| Crystal | Case | Functional | Remark | Result |
|---|---|---|---|---|
| the reaction Mo(CH2CHCH2)Cp(CO)2* + H* → MoCp(CO)2* + CH3CHCH2* on Mo(321) | - | harmonic transition-state theory on optB88-vdW//rev-vdW-DF2 | the same calculation in rev-vdW-DF2 missed its lab check on barriers; an adsorbate's ring lies on the surface, and has nearly left its metal; the saddle is only one stage's, and another may be higher; the barrier may be far too high, as the path may not begin at the reactant's lowest pose; DFT didn't follow the whole path | base-10 logarithm of the per-site forward rate constant in s⁻¹ at 200 °C and unit coverages 0.3; base-10 logarithm of the per-site forward rate constant in s⁻¹ at 300 °C and unit coverages 2.8; base-10 logarithm of the per-site forward rate constant in s⁻¹ at 400 °C and unit coverages 4.6 |
| CH₃CH₂NHCH₃* → CH₃CHNHCH₃* + H* on Co/Si-terminated CoSi₂(110) | - | harmonic transition-state theory on optB88-vdW//rev-vdW-DF2 | the same calculation in rev-vdW-DF2 missed its lab check on barriers | base-10 logarithm of the forward reaction rate constant in s⁻¹ at 200 °C 2.9; base-10 logarithm of the forward reaction rate constant in s⁻¹ at 300 °C 4.6; base-10 logarithm of the forward reaction rate constant in s⁻¹ at 400 °C 5.7; log10 k_b (s⁻¹ per site, unit coverages) at 300 °C 3.6; log10 of the reactive sticking coefficient at 300 °C -2.1 |
| *HCOOH → *COOH + *H on CO*-precovered Ir(111), 3.9 CO* nm⁻² | simulation cell of 1.03 nm² in the surface plane | harmonic transition-state theory on rev-vdW-DF2 | this method missed its lab check on clean surfaces' barriers | base-10 logarithm of the forward reaction rate constant in s⁻¹ at 200 °C 5.1; base-10 logarithm of the forward reaction rate constant in s⁻¹ at 300 °C 6.5; base-10 logarithm of the forward reaction rate constant in s⁻¹ at 400 °C 7.4; log10 k_b (s⁻¹ per site, unit coverages) at 300 °C 2.2 |
| surface reaction CHCHCHCCHCH(ads) + O(ads) → CHCHCCHCCH(ads) + OH(ads) on Rh(100) | - | harmonic transition-state theory on optB88-vdW//rev-vdW-DF2 | the same calculation in rev-vdW-DF2 missed its lab check on barriers | base-10 logarithm of the per-site forward rate constant in s⁻¹ at 200 °C and unit coverages -3.3; base-10 logarithm of the per-site forward rate constant in s⁻¹ at 300 °C and unit coverages -0.5; base-10 logarithm of the per-site forward rate constant in s⁻¹ at 400 °C and unit coverages 1.5; log10 k_b (s⁻¹ per site, unit coverages) at 300 °C -2.6 |
| *RuOF₄ → *RuOF₃ + *F on NH*-precovered Ru(0001), 7.9 NH* nm⁻² | simulation cell of 1.02 nm² in the surface plane | harmonic transition-state theory on r2SCAN+rVV10//rev-vdW-DF2 | the same calculation in rev-vdW-DF2 missed its lab check on clean surfaces' barriers; the layer rearranges into a higher form than its reference, and a lower one may exist; the barrier may be too high, as the path starts above the reactants' lowest state; may be too fast, as any rise to the separated fragments isn't counted | base-10 logarithm of the forward reaction rate constant in s⁻¹ at 200 °C 3.3; base-10 logarithm of the forward reaction rate constant in s⁻¹ at 300 °C 5.1; base-10 logarithm of the forward reaction rate constant in s⁻¹ at 400 °C 6.3 |
| reaction Al(EtCp)Cl* → AlCl* + (EtCp)* on Al/Ru-terminated RuAl(110) | - | harmonic transition-state theory on r2SCAN+rVV10//rev-vdW-DF2 | the same calculation in rev-vdW-DF2 missed its lab check on barriers; an adsorbate's ring lies on the surface, and has nearly left its metal; the slab's lower magnetic state isn't used | base-10 logarithm of the forward reaction rate constant in s⁻¹ at 200 °C 11.7; base-10 logarithm of the forward reaction rate constant in s⁻¹ at 300 °C 11.9; base-10 logarithm of the forward reaction rate constant in s⁻¹ at 400 °C 12.0 |
| ZnF* + * → Zn* + F* on Pt(111), with * a surface site | - | harmonic transition-state theory on optB88-vdW//rev-vdW-DF2 | the same calculation in rev-vdW-DF2 missed its lab check on barriers | base-10 logarithm of the forward reaction rate constant in s⁻¹ at 200 °C -1.4; base-10 logarithm of the forward reaction rate constant in s⁻¹ at 300 °C 0.9; base-10 logarithm of the forward reaction rate constant in s⁻¹ at 400 °C 2.5; log10 k_b (s⁻¹ per site, unit coverages) at 300 °C 11.8 |
| the reaction Al(acac)(CH3)* → Al(CH3)* + acac* on Al/Cu-terminated θ-CuAl2(101) | acac: acetylacetonate | harmonic transition-state theory on r2SCAN+rVV10//rev-vdW-DF2 | the same calculation in rev-vdW-DF2 missed its lab check on barriers; a much lower path may exist; DFT didn't follow the whole path | base-10 logarithm of the forward reaction rate constant in s⁻¹ at 200 °C -0.5; base-10 logarithm of the forward reaction rate constant in s⁻¹ at 300 °C 2.2; base-10 logarithm of the forward reaction rate constant in s⁻¹ at 400 °C 4.2; log10 k_b (s⁻¹ per site, unit coverages) at 300 °C 6.2 |